{"formula": "diamond cubic Si", "case": "Ge–vacancy pair (Va_{Si}–Ge_{Si}), charge -1, spin 3/2, about C3v symmetry, nucleus: Ge with 3 Si at 2.44 Å, part of the defect, 3.43 Å from the atom with the most spin", "xc": "HSE", "remark": "the ground state is unsure", "integrated spin magnetization in the atom's Voronoi volume [electrons]": 0.302, "net s-electron spin within the atom's projector augmented-wave sphere [electrons]": 0.077, "integrated p spin density inside the atomic PAW sphere [electrons]": 0.106, "d contribution to the site's PAW-sphere spin magnetisation [electrons]": 0.005}
{"formula": "β-Si3N4", "sg": "P63/m", "case": "Ge on Si's site next to a vacancy of Si, charge -1, spin 1/2, about C1 symmetry, nucleus: N with 1 N at 1.48 Å, 1 Si at 1.76 Å and 1 Ge at 1.80 Å, part of the defect, 4.04 Å from the atom with the most spin", "xc": "r2SCAN on HSE06 geometries", "integrated spin magnetization in the atom's Voronoi volume [electrons]": -0.001}
{"formula": "monoclinic HfO2", "case": "H in an interstitial position neighboring La at the Hf position (H_{i}–La_{Hf}), charge +1, spin 1/2, about C1 symmetry, nucleus: Hf with 7 O at 2.03 to 2.23 Å, 3.1 Å from the atom with the most spin", "xc": "HSE", "integrated spin magnetization in the atom's Voronoi volume [electrons]": -0.004, "d contribution to the site's PAW-sphere spin magnetisation [electrons]": -0.004}
{"formula": "4H-SiC", "sg": "P63mc", "case": "Mg on Si's site next to a vacancy of C, 4H polytype, charge -1, spin 1/2, on the hexagonal site of C and the quasi-cubic site of Si, about Cs symmetry, nucleus: Si with 4 C at 1.88 to 1.89 Å, 3.03 Å from the atom with the most spin, mean of 2 alike", "xc": "HSE", "integrated spin magnetization in the atom's Voronoi volume [electrons]": 0.016, "net s-electron spin within the atom's projector augmented-wave sphere [electrons]": 0.003, "integrated p spin density inside the atomic PAW sphere [electrons]": 0.005, "d contribution to the site's PAW-sphere spin magnetisation [electrons]": 0.003}
{"formula": "α-quartz SiO2", "case": "F at the O position neighboring C at the Si position (F_{O}–C_{Si}), charge 0, spin 1/2, about C1 symmetry, nucleus: Si with 4 O at 1.61 to 1.64 Å, 2.67 Å from the atom with the most spin", "xc": "HSE", "integrated spin magnetization in the atom's Voronoi volume [electrons]": 0.004, "net s-electron spin within the atom's projector augmented-wave sphere [electrons]": 0.002, "integrated p spin density inside the atomic PAW sphere [electrons]": 0.003, "d contribution to the site's PAW-sphere spin magnetisation [electrons]": 0.001}